Computed values

[DFT-r2SCAN] BaMo₄Nd₂O₁₆ in C2/c: splitting of the top two valence bands = 0.00 eV
[DFT-r2SCAN] F₆HgTh in Fm-3m: splitting of the top two valence bands = 0.00 eV